r²SCAN predicts that ζ′-SnAu₅ (remark: doubtful: two programs disagree under PBEsol) has a refractive index n (λ = 193 nm) of 1.492.

GGA-PBEsol predicts that PtB (space group Fmmm, #69) (remark: doubtful: two programs disagree under PBEsol) has a refractive index n (λ = 193 nm) of 1.489.

GGA-PBEsol predicts that Zr2CuAuIn2 (space group P-4m2) (remark: doubtful: two programs disagree under PBEsol) has a refractive index n (λ = 193 nm) of 1.401.

LAK predicts that B2 RuAl (space group Pm-3m) has a refractive index n (λ = 193 nm) of 2.338 and an Im(ñ) at 193 nm of 0.925.

HSE06 gives Na3PS4 (space group Pmn21) (remark: doubtful: two programs disagree under PBEsol) a refractive index n (λ = 193 nm) of 2.143.

r²SCAN gives Lu₄Te₃O₄ (space group C2/m, #12) a refractive index n (λ = 193 nm) of 2.112 and an Im(ñ) at 193 nm of 1.582.

r²SCAN gives Zr₂SeS (space group Pc, #7) (remark: doubtful) a refractive index n (λ = 193 nm) of 2.595 and an Im(ñ) at 193 nm of 1.922.

GGA-PBEsol predicts that PbZnSe₂ (space group P4/mmm, #123) has a refractive index n (λ = 193 nm) of 1.143 and an Im(ñ) at 193 nm of 1.706.

GGA-PBEsol predicts that substitutional Sb on the Hg site in zinc-blende HgTe (6.25% Sb-doped) has a refractive index n (λ = 193 nm) of 1.196 and an Im(ñ) at 193 nm of 2.081.

LDA predicts that Al₈Pt₅Ru₃ (space group Pm3̄m, #221) has a refractive index n (λ = 193 nm) of 2.556 and an Im(ñ) at 193 nm of 1.933.

HSE06 predicts that Sn2Ge2STe3 (space group Cm) has a refractive index n (λ = 193 nm) of 1.077 and an Im(ñ) at 193 nm of 2.185.

GGA-PBEsol predicts that RuPt7Al8 (space group Pm-3m) has a refractive index n (λ = 193 nm) of 2.213 and an Im(ñ) at 193 nm of 1.748.

MN15-L predicts that BiPtAs (space group P2₁3, #198) has a refractive index n (λ = 193 nm) of 1.292 and an Im(ñ) at 193 nm of 2.235.